Simulation summary

We ran DFT (r2SCAN) on chalcopyrite AlAgSe2 (ε = +1.6% along [110], all other strain components zero) and found that its lowest photon energy hν with α ≥ 10 μm⁻¹ is 3.249 eV, its R(589 nm) is 21.70 %, its real refractive index (589 nm) is 2.739, its optical constant k at λ = 589 nm is 0.111, its real refractive index (193 nm) is 2.472 and its optical constant k at λ = 193 nm is 1.667. As measured, unstrained AlAgSe2 (chalcopyrite, I-42d) has a refractive index of 2.47.